PBEsol gives In5GaN2P2As2 [P1] a D(E) averaged from about 0.4 eV below to about 0.4 eV above EF of 0.071 states/eV per atom, a Voigt–Reuss–Hill shear modulus of 34.23 GPa, an isotropic Young's modulus in the Voigt–Reuss–Hill (VRH) scheme of 89.61 GPa, a Γ-point frequency of the computational cell's topmost phonon branch of 502.2 cm⁻¹, an enthalpy of mixing ΔH_mix from the Cm end members Ga3NPAs and In3NPAs of 28.20 meV/atom and a Poisson's ratio νH in the Hill approximation of 0.309.
HSE06 gives SrPdCuGe2 [I-4m2] an elastic stiffness constant C33 of 126.0 GPa, an elastic stiffness constant C44 of 36.37 GPa, a Poisson's ratio νH in the Hill approximation of 0.310, a longitudinal sound velocity vl (polycrystalline) of 4.310 km/s, a transverse sound velocity vt of the polycrystalline aggregate of 2.262 km/s and an elastic-constant Debye temperature TD of 280.4 K.
r2SCAN gives the lithium barium gallium antimonide LiBaGaSb2 [I-4m2] a D_calc of 5.407 g/cm3, an average distance from each atom to its closest neighbor of 2.950 Å, an a-axis lattice constant of 4.402 Å, a cell parameter along the c axis of 14.50 Å and a Ga-site bond length averaged over the 8 nearest neighbours of 2.941 Å.
PET-MAD-S 1.6 (machine-learned potential) predicts that Cu3Au-type Ni3Sn (+1.5% isotropic strain within the (001) plane) has an E(ε) − E(0) of 4.063 meV/atom and an avg. in-plane stress (+ = tension) of 3.318 GPa.
PBEsol+D3(BJ) gives AgSn3 intermetallic [P4/mmm] (remark: doubtful: it includes the strain energy of another functional's geometry) an enthalpy of formation of -0.04 eV atom⁻¹.
PBEsol on HSE06 bands with spin–orbit coupling predicts that the beryllium zinc telluride BeZnTe2 [P-4m2] (uniaxial strain ε = +0.75% along [001]) has an isotropically averaged electron mobility μe at 300 K of 271.4 cm² V⁻¹ s⁻¹, an electron mobility along the stress direction at 300 K of 352.2 cm² V⁻¹ s⁻¹, a mean transverse electron mobility (⊥ to the loading axis, 300 K) of 231.0 cm² V⁻¹ s⁻¹, a hole mobility at 300 K averaged over x, y and z of 270.4 cm² V⁻¹ s⁻¹, a longitudinal hole mobility μh (along the stress, T = 300 K) of 223.8 cm² V⁻¹ s⁻¹ and a μp (⊥ stress, avg., 300 K) of 293.7 cm² V⁻¹ s⁻¹.
PET-OMAD-S (machine-learned potential) predicts that Ga3AlPAs3 [R3m] (+2.4% isotropic strain within the (11-20) plane) (remark: without LO-TO splitting) has a highest phonon wavenumber at q = 0 (without LO–TO splitting) of 353 cm⁻¹.
PBEsol gives MgSi4 [I4/m] a c-axis resistivity–mean free path product of 6.004 10⁻¹⁶ Ω m².
HISS gives the lead zirconium titanium oxide Pb2ZrTiO6 [Cm] a wavenumber of the lowest-lying optical phonon at the Brillouin zone centre (negative if imaginary) of 36.55 cm⁻¹.
MACE-MPA-0 (machine-learned potential) gives CaNiCN [P4/nmm] a mean atomic volume of 11.5 Å^3/atom.
PBEsol gives the cadmium mercury zinc telluride Cd2HgZnTe4 [Pmm2] a transverse sound velocity vt of the polycrystalline aggregate of 1.580 km/s and an elastic-constant Debye temperature TD of 165.4 K.
Measurements on LiZnP (F-43m) at ambient pressure find a band gap of 2.04 eV (direct). ωB97X gives Nowotny–Juza LiZnP (P = 9 GPa) a computed energy band gap of 6.12 eV.